Simulation summary

PBEsol0 run on AsO4Sb (space group I41/a, No. 88) finished: highest Γ-point phonon frequency of the simulation cell = 829.9 cm-1
PET-OMat-S (machine-learned potential) run on AuCd3Pt2 (space group P4/mmm, No. 123) finished: highest Γ-point phonon frequency of the simulation cell = 163.4 cm-1
r²SCAN run on Br5ClCs2InNa (space group I4mm, No. 107) finished: highest Γ-point phonon frequency of the simulation cell = 242.3 cm-1, Cs2NaInCl6–Cs2NaInBr6 mixing energy (Fm-3m endmembers as reference) = 2.265 meV per atom
HSEsol run on BaO6SrTaTl (space group F-43m, No. 216) finished: highest Γ-point phonon frequency of the simulation cell = 869.9 cm-1
r²SCAN run on ordered Zr0.5Ti0.5PdSi (space group P-4m2, No. 115) finished: highest Γ-point phonon frequency of the simulation cell = 334.7 cm-1
HSE06+D3 run on ClCuS2 (space group C2221, No. 20) (remark: doubtful: it relaxed to a cell whose proportions differ from the given one's by over 8%) finished: highest Γ-point phonon frequency of the simulation cell = 699.4 cm-1
r²SCAN run on AuS2Y (space group C2/m, No. 12) finished: highest Γ-point phonon frequency of the simulation cell = 403.2 cm-1
rev-vdW-DF2 run on cubic BaPbO3 (space group Pm-3m) finished: highest Γ-point phonon frequency of the simulation cell = 676.8 cm-1
GGA-PBEsol run on NaSbTe2 (space group C2/m, No. 12) (remark: doubtful: it relaxed to a cell whose proportions differ from the given one's by over 8%) finished: highest Γ-point phonon frequency of the simulation cell = 163.8 cm-1
PBEsol+U run on BaCuLiO4Sr (space group Pmmm, No. 47) finished: highest Γ-point phonon frequency of the simulation cell = 551.2 cm-1, LiSr2CuO4–LiBa2CuO4 mixing energy (P4/mmm endmembers as reference) = 10.83 meV per atom
GGA-PBEsol run on BeTe (space group P42/mnm) finished: highest Γ-point phonon frequency of the simulation cell = 510.6 cm-1
GGA-PBEsol run on Au2CdS4Si (space group I-42m, No. 121) finished: highest Γ-point phonon frequency of the simulation cell = 471.9 cm-1
r2SCAN+D3(BJ) run on GeHfO4 (space group I-4m2, No. 119) finished: highest Γ-point phonon frequency of the simulation cell = 866.8 cm-1
HSE run on ordered Mo0.5W0.5O3 (space group P4/n, No. 85) finished: highest Γ-point phonon frequency of the simulation cell = 1090 cm-1
EAM (force field) run on TaW3 (space group R-3m, No. 166) finished: highest Γ-point phonon frequency of the simulation cell = 190.0 cm-1
SevenNet-0 (machine-learned potential) run on MoRu2Si3 (space group P4/mmm, No. 123) finished: highest Γ-point phonon frequency of the simulation cell = 339.9 cm-1